Ni4FeGa5 in #123 (using the Ru4FeGa5 cell parameters) was studied in DFT-r2SCAN (remark: doubtful: the result may have an error that comes from the set-up or the analysis), where its Ni-site bond distance averaged over the first neighbor shell equals 2.707 Å.